Calculated properties

| compound | space group | method | Mn²⁺ emission energy (r2SCAN+U) [eV] |
|---|---|---|---|
| CaSiTeO6 | P312 | r2SCAN+U, scaled to measurement | 2.40 |